At the HSE06+D3(BJ) level, C2CuN2Se2 in No. 12 (under 0.5 GPa) (remark: doubtful) shows a magnetic moment per atom of 0.14 μB per atom.
According to r2SCAN meta-GGA, Cu7Nb in No. 225 has a magnetic moment per atom of 0.23 μB per atom.
At the MS1 level, NiCo in No. 166 shows a magnetic moment per atom of 1.23 μB per atom. As measured, Co0.5Ni0.5 (alloy, Fm-3m) has a saturation moment per atom of 1.14 μB.
At the HSE06 hybrid DFT level, Al8Fe4Hf in No. 139 (under 2.5 GPa) shows a magnetic moment per atom of 0.60 μB per atom.
According to vdW-DF, Ti5Co6Nb in No. 65 has a magnetic moment per atom of 0.51 μB per atom.
According to HSE06 hybrid DFT, ScHfIrCo in F-43m (+2% biaxial strain in the (110) plane) has a magnetic moment per atom of 0.26 μB per atom.
According to PBEsol+SOC, MnN2Se2 in No. 164 (ε_biax = +1.5% in the (0001) plane) has a magnetic moment per atom of 0.58 μB per atom.
According to PBEsol+SOC, BiOsCa2O6 in No. 148 has a magnetic moment per atom of 0.24 μB per atom.
At the r²SCAN+rVV10 level, Nb2CoAl4 in Cm (spins alternating (010) planes) shows a magnetic moment per atom of 0.00 μB per atom.
At the CAM-B3LYP level, FeLuKCl6 in No. 149 shows a magnetic moment per atom of 0.44 μB per atom.
According to r2SCAN meta-GGA, FeCo4Sn in C2/m has a magnetic moment per atom of 1.47 μB per atom.
At the DFT (PBEsol) level, MnCrAs2 in No. 31 (biaxially strained by +1% in the (100) plane, cell otherwise fixed) shows a magnetic moment per atom of 0.76 μB per atom.
At the r²SCAN+rVV10 level, Ni4Fe3 in No. 146 shows a magnetic moment per atom of 1.66 μB per atom.
At the optB88-vdW level, InU in No. 123 (remark: doubtful) shows a magnetic moment per atom of 0.83 μB per atom.
According to vdW-DF-cx, Fe2WNb3 in No. 123 (AFM stacking of FM (100) layers) has a magnetic moment per atom of 0.00 μB per atom.
At the PBEsol+SOC level, Pu3Pb in P4mm shows a magnetic moment per atom of 0.00 μB per atom.
According to r²SCAN-L, Ti6Fe7 in R-3m (remark: doubtful) has a magnetic moment per atom of 0.56 μB per atom.
According to optB88-vdW, Mn2CaTl2Te4 in No. 12 has a magnetic moment per atom of 0.00 μB per atom.
According to DFT-LDA, Co2Mn13 in No. 12 (under 7.5 GPa) has a magnetic moment per atom of 0.00 μB per atom.
According to DFT-LDA, Fe2UGe2 in No. 139 (under uniaxial strain of +1% in the [001] direction) has a magnetic moment per atom of 0.13 μB per atom.
According to DFT (PBEsol), NaCuMnSe2 in Cm (+1.6% biaxial strain in the (001) plane, other dimensions held) has a magnetic moment per atom of 0.00 μB per atom.
According to DFT-LDA, CrLiTl2H6 in No. 164 has a magnetic moment per atom of 0.30 μB per atom.
At the DFT-LDA level, RhCo4Ir3 in No. 99 shows a magnetic moment per atom of 0.60 μB per atom.
At the r2SCAN meta-GGA level, IrZrSr2O6 in No. 12 (under 2 GPa) shows a magnetic moment per atom of 0.10 μB per atom.